## Ge1 Pu1 Te4 Tl2 [No. 10]
r2SCAN+rVV10 results
mean Bader charge (Tl): 0.45 e
mean Bader charge (Pu): 1.56 e
mean Bader charge (Ge): 0.51 e
mean Bader charge (Te): -0.74 e